{"compound": "orthorhombic Ba2NaO12Sr2Ta3", "space_group": "Fmmm, orthorhombic", "method": "PBEsol", "remark": "doubtful: the cell and its end members may not have kept one structure", "mixing energy relative to NaBa4Ta3O12 and NaSr4Ta3O12 in the Im-3m structure [meV/atom]": 1.600}